TaVSe<sub>5</sub> [Pmn2<sub>1</sub>]; DFT (LDA); calculated electronic band gap: 0.37 eV
SnSi15 [P3m1], neutral Si vacancy (site 9 of 15), 64-atom cell; HSE03; N(E) within ~0.4 eV of E<sub>F</sub>: 0.074 states/eV per atom
manganese ditelluride [Cmcm], neutral manganese monovacancy, cell size N<sub>atoms</sub> = 24; DFT-HSE06; total spin moment per cell: 3.676 μB; maximum local spin moment: 4.107 μB
TiRhGe, (11-20)-cut slab, ~9 Å thick, indexed on the ordered crystal's axes, outermost Rh replaced by Ir; BEEF-vdW; N(E) within ~0.2 eV of E<sub>F</sub>: 0.801 states/eV per atom
V<sub>3</sub>Cu(010) [Cmmm], thickness t = 7.8 Å; DFT-r2SCAN; average distance from each atom to its closest neighbor: 2.424 angstrom; geometric slab thickness excluding atomic radii: 5.843 angstrom; shortest interatomic distance: 2.404 angstrom
Na<sub>2</sub>TaBiO<sub>6</sub> [R3], lead-for-sodium substitution (site 2 of 2), 1 out of 8; DFT-r2SCAN; ΔE<sub>sub</sub>: 1.46 eV
RbLiSnF<sub>6</sub> [P312]; SevenNet-l3i5 (machine-learned potential); bulk modulus K: 26 GPa
cubic dimagnesium germanide(110), thickness t = 13.5 Å; DFT-HSE06; electron affinity χ: 3.29 eV